Simulation summary

HSE06 on r2SCAN geometries predicts that an O atom (neighbours In at 2.01 Å (which has 5 O), In at 2.12 Å (4 O), In at 2.15 Å (6 O); 3.02 Å from the defect) at an O vacancy (charge 0; the missing O was bonded to 3 In and 1 Ga; nearest metals In at 1.8 Å, Ga at 1.9 Å, In at 2.6 Å, In at 3.4 Å and In at 3.6 Å) in non-crystalline In–Ga–Zn oxide with [In]:[Ga]:[Zn] = 2:1:1 (remark: such values missed their lab check; a learned potential made the glass) has a quadrupole coupling C_Q of ¹⁷O of 4.79 MHz and a field-gradient asymmetry η of 0.38. LAK on r2SCAN geometries predicts that an O atom (bonded to 3 In and 1 Zn at 2.01 to 2.19 Å) in a-InGaZnO₄ model prepared by cooling at 270 K/ps (non-defective cell, melt-quench realization 3) (remark: such values missed their lab check; a learned potential made the glass; the sign means little, as η is near 1) has a quadrupole coupling C_Q of ¹⁷O of -2.40 MHz. LAK on r2SCAN geometries gives an O atom (bonded to 1 In, 1 Ga and 1 Zn; to 2 Ga and 1 Zn without the defect; 2.74 Å from the defect) at interstitial H (charge -1; as H on metal; nearest metals Ga at 1.6 Å, Ga at 2.4 Å, Zn at 2.5 Å, Zn at 3.0 Å and In at 3.5 Å) in non-crystalline In–Ga–Zn oxide with [In]:[Ga]:[Zn] = 2:2:1 (remark: such values missed their lab check; a learned potential made the glass; usually not the lowest form at this charge; includes a lasting rearrangement of the glass) a quadrupole coupling C_Q of ¹⁷O of -4.78 MHz. HSE06 on r2SCAN geometries predicts that an O atom (bonded to 2 In, 1 Ga and 1 Zn; 3.52 Å from the defect) at interstitial H (charge +1; as a hydroxyl; nearest metals In at 2.5 Å, Ga at 2.7 Å, In at 2.7 Å, In at 2.9 Å and Ga at 2.9 Å) in non-crystalline In–Ga–Zn oxide with [In]:[Ga]:[Zn] = 2:1:2 (remark: such values missed their lab check; a learned potential made the glass) has a quadrupole coupling C_Q of ¹⁷O of -2.08 MHz. r2SCAN predicts that an O atom (neighbours Zn at 1.96 Å (which has 4 O), Zn at 2.02 Å (4 O), In at 2.09 Å (4 O), Zn at 2.10 Å (4 O); 2.3 Å from the defect) at an O vacancy (charge 0; the missing O was bonded to 2 In and 2 Zn; nearest metals Zn at 2.1 Å, In at 2.3 Å, Zn at 2.3 Å, In at 2.5 Å and Zn at 2.9 Å) in amorphous In-Ga-Zn oxide (In:Ga:Zn = 5:1:6) (remark: such values missed their lab check; a learned potential made the glass; it may ionize in a larger cell) has a quadrupole coupling C_Q of ¹⁷O of -2.15 MHz and a field-gradient asymmetry η of 0.30. r2SCAN with semicore states gives an O atom (bonded to 2 Ga and 1 Zn at 1.84 to 1.95 Å) in a-GaZnO (Ga:Zn = 2:1) (non-defective cell, melt-quench realization 2) (remark: such values missed their lab check; a learned potential made the glass) a quadrupole coupling C_Q of ¹⁷O of 4.47 MHz. HSE06 on r2SCAN geometries predicts that an O atom (bonded to 4 In; 2.65 Å from the defect) at interstitial H (charge +1; as a hydroxyl; nearest metals In at 2.5 Å, In at 2.5 Å, In at 3.0 Å, In at 3.0 Å and In at 3.0 Å) in non-crystalline In–Ga–Zn oxide with [In]:[Ga]:[Zn] = 5:1:3 (remark: such values missed their lab check; a learned potential made the glass) has a quadrupole coupling C_Q of ¹⁷O of 3.14 MHz. HSE06 on r2SCAN geometries predicts that an O atom (bonded to 2 In and 2 Zn; 2.46 Å from the defect) (the higher in coupling of 2 such) at interstitial H (charge -1; as H on metal; nearest metals In at 1.8 Å, Zn at 1.8 Å, In at 2.8 Å, Zn at 2.8 Å and Zn at 3.0 Å) in amorphous In-Ga-Zn oxide (In:Ga:Zn = 3:1:2) (remark: such values missed their lab check; a learned potential made the glass; usually not the lowest form at this charge; includes a lasting rearrangement of the glass) has a quadrupole coupling C_Q of ¹⁷O of 3.58 MHz. HSE06 on r2SCAN geometries predicts that an O atom (bonded to 3 In and 1 Zn; 3.98 Å from the defect) at an O vacancy holding two H (charge 0; as two H on metals; the missing O was bonded to 1 In, 1 Ga and 2 Zn; nearest metals Zn at 1.7 Å, Ga at 1.9 Å, Zn at 2.3 Å, In at 2.4 Å and Zn at 3.5 Å) in amorphous In-Ga-Zn oxide (In:Ga:Zn = 1:3:2) (remark: such values missed their lab check; a learned potential made the glass) has a quadrupole coupling C_Q of ¹⁷O of 1.90 MHz. HSE06 on r2SCAN geometries gives an O atom (bonded to 2 In and 1 Ga; 2.92 Å from the defect) at interstitial H (charge -1; as a hydroxyl; nearest metals In at 2.5 Å, In at 2.7 Å, In at 2.7 Å, In at 2.7 Å and In at 2.8 Å) in a-InGaO (In:Ga = 3:1) (remark: such values missed their lab check; a learned potential made the glass; it may ionize in a larger cell; metals trap two of the electrons, and in HSE06 such forms are almost never as stable as charge +1) a quadrupole coupling C_Q of ¹⁷O of 5.39 MHz. r2SCAN gives an O atom (bonded to 3 Ga; 2.75 Å from the defect) at an O vacancy (charge 0; the missing O was bonded to 3 Ga; nearest metals Ga at 1.5 Å, Ga at 1.7 Å, Ga at 2.2 Å, Ga at 3.3 Å and Ga at 3.5 Å) in amorphous-phase Ga₂O₃ (remark: such values missed their lab check; a learned potential made the glass) a quadrupole coupling C_Q of ¹⁷O of 6.52 MHz and a field-gradient asymmetry η of 0.60. LAK on r2SCAN geometries predicts that an O atom (bonded to 2 In and 1 Ga; 3.44 Å from the defect) at an O vacancy (charge 0; the missing O was bonded to 1 In and 2 Ga; nearest metals In at 1.7 Å, Ga at 1.8 Å, Ga at 2.5 Å, Ga at 3.3 Å and In at 3.4 Å) in amorphous In-Ga oxide (In:Ga = 2:1) (remark: such values missed their lab check; a learned potential made the glass; includes a lasting rearrangement of the glass) has a quadrupole coupling C_Q of ¹⁷O of 4.27 MHz.